{"compound": "Cu", "space_group": "Fm-3m", "system": "Si_Cu–F_Cu defect pair, supercell, N_sites = 108", "method": "PBEsol on rescaled r²SCAN geometries", "remark": "not checked against measurements; only an order of magnitude, with no vibrational entropy", "log10 of the equilibrium association constant K = [XY]/([X][Y]) in dilute solution at 100 °C (pair and free-solute concentrations per host atom)": 1.2, "log10 of the equilibrium association constant K = [XY]/([X][Y]) in dilute solution at 400 °C (pair and free-solute concentrations per host atom)": 0.6}